* SnS-type GeSe monolayer, at +2% strain along the armchair axis with the other axis held, uniform polarization reversal at fixed lattice, at the transition state: r2SCAN+rVV10 (remark: not checked against measurements) shortest Ge-Se bond distance (Ge coordination number 5) 2.47 angstrom, max d(Ge-Se) for CN(Ge) = 5 3.47 angstrom